Calculated properties

With r2SCAN+rVV10 shifted to the HSE06 gap, we obtain for C7H6N2O3 (P21/c, monoclinic) a principal refractive index at 589 nm (axis close to the bc-plane normal) of 1.60, a refractive index along the b axis at 589 nm of 2.05 and a refractive index at 589 nm at 8° to the c axis of 2.21.
With r2SCAN+rVV10 shifted to the HSE06 gap, we obtain for CoYCsSe3 (Cmcm, orthorhombic) a refractive index for 589 nm light polarised parallel to the a-axis of 2.59, a refractive index along the b axis at 589 nm of 2.25 and a refractive index at 589 nm for light polarized along c of 2.68.
With r2SCAN shifted to the HSE06 gap with spin–orbit coupling, we obtain for Ta3NpTl2O12 (R-3m, rhombohedral) an ordinary index n_o at 589 nm (E ⊥ c) of 2.24 and a refractive index at 589 nm for light polarized along c of 2.28.
With r2SCAN+U shifted to the HSE06 gap, we obtain for NaCoF3 (Pnma) a refractive index for 589 nm light polarised parallel to the a-axis of 1.48, a refractive index along the b axis at 589 nm of 1.47 and a refractive index at 589 nm for light polarized along c of 1.48. Experiment gives it a refractive index of 1.455 (at 589 nm).
With r2SCAN+rVV10 shifted to the HSE06 gap, we obtain for HoTbTl2S4 (P2/m, monoclinic) a refractive index along the b axis at 589 nm of 2.73, a refractive index for 589 nm light polarised parallel to the a-axis of 2.73 and a refractive index at 589 nm normal to the ab plane of 2.82.
Calculations on KHSO5·H2O (C2/c) with r2SCAN+rVV10 shifted to the HSE06 gap yield a refractive index at 589 nm for light polarized along c of 1.49, a refractive index for 589 nm light polarised parallel to the a-axis of 1.54 and a refractive index along the b axis at 589 nm of 1.56.
With r2SCAN+rVV10 shifted to the HSE06 gap, we obtain for C13H13AgN4O4S (P-1, triclinic) a refractive index at 589 nm in a direction 30° from the a axis of 1.58, a refractive index at 589 nm at 33° to the c axis of 2.00 and a refractive index at 589 nm for light polarized at 60° to b of 2.10.
Calculations on CaNa5H7 (Cmcm, orthorhombic) with r2SCAN shifted to the HSE06 gap yield a refractive index for 589 nm light polarised parallel to the a-axis of 1.75, a refractive index along the b axis at 589 nm of 1.74 and a refractive index at 589 nm for light polarized along c of 1.75.
Calculations on GdCl3 (P63/m) with r2SCAN shifted to the HSE06 gap yield an ordinary index n_o at 589 nm (E ⊥ c) of 1.88 and a refractive index at 589 nm for light polarized along c of 1.93.
Calculations on CuS6Br2 (P-1, triclinic) with r2SCAN+rVV10 shifted to the HSE06 gap yield a refractive index at 589 nm in a direction 8° from the a axis of 2.24, a refractive index at 589 nm for light polarized at 17° to b of 2.60 and a refractive index at 589 nm at 41° to the c axis of 3.00.
Calculations on WCaBa2N4 (Pbca, orthorhombic) with r2SCAN shifted to the HSE06 gap yield a refractive index for 589 nm light polarised parallel to the a-axis of 2.38, a refractive index along the b axis at 589 nm of 2.40 and a refractive index at 589 nm for light polarized along c of 2.37.
Calculations on AgKB2Cl8 (R-3, rhombohedral) with r2SCAN shifted to the HSE06 gap yield an ordinary index n_o at 589 nm (E ⊥ c) of 1.75 and a refractive index at 589 nm for light polarized along c of 1.74.
With r2SCAN+rVV10 shifted to the HSE06 gap, we obtain for NpSc2Cs2Te6 (C2/m, monoclinic) a refractive index at 589 nm normal to the ab plane of 2.68, a refractive index at 589 nm for light polarized at 30° to b of 2.97 and a refractive index at 589 nm in a direction 30° from the a axis of 3.26.
Calculations on TiAg2CaF8 (P2/m, monoclinic) with r2SCAN shifted to the HSE06 gap yield a refractive index at 589 nm in a direction 34° from the a axis of 1.62, a refractive index along the b axis at 589 nm of 1.64 and a refractive index at 589 nm at 37° to the c axis of 1.72.
With r2SCAN+rVV10 shifted to the HSE06 gap, we obtain for CdLi2GeBr6 (R3, rhombohedral) an ordinary index n_o at 589 nm (E ⊥ c) of 2.23 and a refractive index at 589 nm for light polarized along c of 2.22.
With r2SCAN+rVV10 shifted to the HSE06 gap, we obtain for DyCe2Cs3S6 (C2/m, monoclinic) a refractive index at 589 nm normal to the ab plane of 2.02, a refractive index for 589 nm light polarised parallel to the a-axis of 2.10 and a refractive index along the b axis at 589 nm of 2.10.